Simulation summary

compound & symmetry & functional & result \\
\hline
orthorhombic NbBiCa$_{2}$O$_{6}$ & Amm2, no. 38 & r2SCAN+rVV10 & CBM effective mass 0.79 m_0 \\
orthorhombic Co$_{6}$Mn & Cmcm, no. 63 & MS2 & near-Fermi-level density of states (DOS, window half-width ≈ 0.4 eV) 0.946 states/eV per atom; spin polarization near the Fermi level -4.70 %; maximum atom-resolved spin moment 1.754 μB \\